First-principles data

Formula, Symmetry, Theory, Remark, Result
monoclinic CsSb2F7, #15, r2SCAN+rVV10, -, depth of the self-trapped hole's level 3.08 eV; hole self-trapping energy 1.216 eV
orthorhombic Hg2BeTe3, #36, r2SCAN+rVV10, -, energy of the cheapest swap of two unlike atoms 0.52 eV
orthorhombic lanthanum scandate, #62, HSE06, without LO-TO splitting, top optical phonon 673 cm-1
Sr3(AsO4)2, R-3m, "a search for hops corrected in HSE06 (with a learned potential, which alone relaxed some or all structures)", -, "migration barrier for interstitial Cu along the easiest path, by HSE06 0.19 eV"